DFT results

LaCuOS (P4/nmm) | DFT-LDA | calculated band-gap energy: 1.5 eV; vs experiment: band gap = 3.1 eV (298 K)